Computed values

## TiCo6Al5 (Cmmm), (010) surface, 18.1 Å film
r²SCAN results
work function Φ: 4.94 eV